At the ωB97M-V/SMD//B3LYP-D4 level, the third transition state in the aqueous cleavage of the Si-Ge bond of SiH2-Ge on an edge of a ten-atom cage cut from silicon and capped with H, as on a (100) face, with Si elsewhere (a cluster model of SiGe) by HF (3 further explicit waters, etchant at 1 mol/L, associative path; at this point: 2 H transfers) shows a Wiberg index of the scissile Si–Ge bond to the leaving group of 0.05, an IAO charge on the central Si atom of 0.90 e and an intrinsic atomic orbital (IAO) charge of the departing germanium of -0.25 e.

At the ωB97M-V/SMD//B3LYP-D4 level, the first intermediate in the aqueous cleavage of the Si-Ge bond of SiH2-Ge on an edge of a ten-atom cage cut from silicon and capped with H, as on a (100) face, with Si elsewhere (a cluster model of SiGe) by HF (3 further explicit waters, etchant at 1 mol/L, associative path; at this point: adduct) shows a Wiberg index of the scissile Si–Ge bond to the leaving group of 0.70, an IAO charge on the central Si atom of 0.64 e, an intrinsic atomic orbital (IAO) charge of the departing germanium of -0.25 e and a WBI(Si–F, new bond) of 0.33.